Computed values

formula & symmetry & case & theory & remark & result \\
\hline
HfZrO4 & Pc & Sc on Hf's site next to a vacancy of O, on the O site with 2 Hf + 1 Zr neighbours at a mean 2.11 Å, net spin 1 μB at charge +2 and 0 μB at charge +1 & HSE06 & the host also self-traps holes; such barriers missed their lab check, and real ones can be far lower & classical hole trapping barrier from configuration-coordinate potential energy curves, defect charge +1 before capture 0.12 eV \\
anatase TiO2 & I41/amd & N on O's site, net spin 1 μB at charge +4 and 2 μB at charge +3, in a metastable form at charge +4 & r2SCAN & it has rearranged away from the named sites; one charge is never the lowest (negative U); one vibration describes it poorly; from an extrapolated curve; such barriers missed their lab check, and real ones can be far lower & classical barrier to electron trapping by the defect in charge state +4, from configuration-coordinate curves 0.72 eV; activation barrier for capture of an electron at charge +4, Marcus model 0.22 eV \\
bixbyite In$_2$O$_3$ & - & ruthenium on the indium site, at the In site with 6 O neighbors (average distance 2.18 Å), spin moment 2 μB in the +1 charge state and 1 μB in the 0 charge state & r2SCAN & a real capture probably passes through an excited state; one charge would lose its carrier to a band; the host also self-traps holes; from an extrapolated curve; such barriers missed their lab check, and real ones can be far lower & classical hole trapping barrier from configuration-coordinate potential energy curves, defect charge 0 before capture 0.86 eV; nonradiative hole capture barrier in the Marcus approximation, charge state 0 before capture 0.91 eV \\
wurtzite GaN & P63mc & Sc on Ga's site next to interstitial F, net spin 0 μB at charge +1 and 1 μB at charge 0 & r2SCAN & the same atoms are lower as another defect; one charge is never the lowest (negative U); one vibration describes it poorly; one charge would lose its carrier to a band; from an extrapolated curve; such barriers missed their lab check, and real ones can be far lower & classical barrier to electron trapping by the defect in charge state +1, from configuration-coordinate curves 0.10 eV \\
monoclinic HfO$_2$ & P2$_1$/c, no. 14 & complex formed by magnesium on the hafnium site and a vacant oxygen site, at the O site with 3 Hf neighbors (average distance 2.08 Å), spin moment 1 μB in the +1 charge state and 0 μB in the 0 charge state & HISS & one charge is never the lowest (negative U); such barriers missed their lab check, and real ones can be far lower & classical barrier to electron trapping by the defect in charge state +1, from configuration-coordinate curves 2.27 eV; activation barrier for capture of an electron at charge +1, Marcus model 2.17 eV \\
α-Al$_2$O$_3$ & R$\bar{3}$c, no. 167 & iron in an interstitial position, spin state with total moment 0 μB for defect charge +2 and 1 μB for defect charge +1, metastable form of the defect at charge +1 & HSE06 & the spin is unsure; a lower electronic state was found; from an extrapolated curve; such barriers missed their lab check, and real ones can be far lower & classical barrier to electron trapping by the defect in charge state +2, from configuration-coordinate curves 0.37 eV \\